Computed values

When an In atom (with a share of the trapped electrons; neighbours O at 2.05, 2.13, 2.23 and 2.33 Å; nearest metal In at 2.72 Å; 5.37 Å from the defect) at interstitial H (charge -1; as a hydroxyl; nearest metals Zn at 2.5 Å, Zn at 2.6 Å, Ga at 2.7 Å, In at 2.8 Å and Ga at 3.0 Å) in amorphous In-Ga-Zn-O (In:Ga:Zn = 2:1:1) is calculated with LAK on r2SCAN geometries (remark: such values missed their lab check, which had only other elements; a learned potential made the glass; the structure isn't a minimum in HSE06; metals trap two of the electrons, and in HSE06 such forms are almost never as stable as charge +1; includes a lasting rearrangement of the glass), the quadrupole coupling C_Q of ¹¹⁵In is -215 MHz and the field-gradient asymmetry η is 0.70.

We ran r²SCAN on an In atom (bonded to 5 O; 3.66 Å from the defect) at an O vacancy (charge +2; the missing O was bonded to 1 In and 3 Zn; nearest metals Zn at 2.2 Å, In at 2.2 Å, Zn at 2.4 Å, Zn at 2.5 Å and Zn at 3.3 Å) in amorphous-phase InGaZnO₄ (remark: such values missed their lab check, which had only other elements; a learned potential made the glass; the sign means little, as η is near 1) and found that its quadrupole coupling C_Q of ¹¹⁵In is -197 MHz and its field-gradient asymmetry η is 0.91.

We ran r²SCAN on an In atom (with a share of the trapped electrons; neighbours O at 2.11, 2.19, 2.30 and 2.46 Å; nearest metal In at 2.93 Å; 3.68 Å from the defect) at interstitial H (charge -1; as a hydroxyl; nearest metals Ga at 2.3 Å, In at 2.5 Å, In at 2.7 Å, In at 2.7 Å and In at 2.9 Å) in amorphous In-Ga-O with In:Ga = 1:1 (remark: such values missed their lab check, which had only other elements; a learned potential made the glass; metals trap two of the electrons, and in HSE06 such forms are almost never as stable as charge +1) and found that its quadrupole coupling C_Q of ¹¹⁵In is -310 MHz and its field-gradient asymmetry η is 0.70.

When an In atom (bonded to 5 O and 1 H; to 6 O without the defect; 2.24 Å from the defect) at interstitial H (charge -1; as H on metal; nearest metals Ga at 1.6 Å, In at 2.2 Å, Zn at 3.2 Å, Zn at 3.3 Å and Zn at 3.3 Å) in amorphous In-Ga-Zn-O (In:Ga:Zn = 3:1:2) is calculated with HSE06 on r2SCAN geometries (remark: such values missed their lab check, which had only other elements; a learned potential made the glass; usually not the lowest form at this charge), the quadrupole coupling C_Q of ¹¹⁵In is -249 MHz.

When an In atom (bonded to 6 O; 3.69 Å from the defect) at an O vacancy (charge 0; the missing O was bonded to 2 In and 1 Ga; nearest metals Ga at 1.4 Å, In at 1.8 Å, In at 2.3 Å, Zn at 2.7 Å and Zn at 3.4 Å) in amorphous In-Ga-Zn-O (In:Ga:Zn = 4:2:3) is calculated with r²SCAN (remark: such values missed their lab check, which had only other elements; a learned potential made the glass), the quadrupole coupling C_Q of ¹¹⁵In is -136 MHz and the field-gradient asymmetry η is 0.50.

When an In atom (neighbours O at 2.12, 2.12, 2.13 and 2.18 Å; H at 1.80 Å; nearest metal Ga at 3.12 Å; 1.8 Å from the defect) at interstitial H (charge -1; as H on metal; nearest metals In at 1.8 Å, In at 2.0 Å, Ga at 2.8 Å, In at 3.0 Å and Ga at 3.1 Å) in amorphous In-Ga oxide (In:Ga = 3:1) is calculated with r²SCAN (remark: such values missed their lab check, which had only other elements; a learned potential made the glass; usually not the lowest form at this charge), the quadrupole coupling C_Q of ¹¹⁵In is 243 MHz and the field-gradient asymmetry η is 0.83.

We ran r²SCAN on an In atom (bonded to 5 O; 3.55 Å from the defect) at interstitial H (charge -1; as a hydroxyl; nearest metals In at 2.6 Å, In at 2.7 Å, In at 2.8 Å, In at 2.9 Å and In at 2.9 Å) in amorphous In2O3 (remark: such values missed their lab check, which had only other elements; a learned potential made the glass; it may ionize in a larger cell; metals trap two of the electrons, and in HSE06 such forms are almost never as stable as charge +1; includes a lasting rearrangement of the glass) and found that its quadrupole coupling C_Q of ¹¹⁵In is 277 MHz and its field-gradient asymmetry η is 0.57.

We ran LAK on r2SCAN geometries on an In atom (neighbours O at 2.15, 2.16, 2.19, 2.20, 2.24 and 2.54 Å; nearest metal Zn at 3.18 Å; 3.71 Å from the defect) at interstitial H (charge +1; as a hydroxyl; nearest metals In at 2.5 Å, In at 2.7 Å, In at 2.7 Å, Zn at 2.8 Å and Zn at 2.9 Å) in amorphous In-Zn oxide (In:Zn = 1:1) (remark: such values missed their lab check, which had only other elements; a learned potential made the glass; includes a lasting rearrangement of the glass) and found that its quadrupole coupling C_Q of ¹¹⁵In is 127 MHz and its field-gradient asymmetry η is 0.20.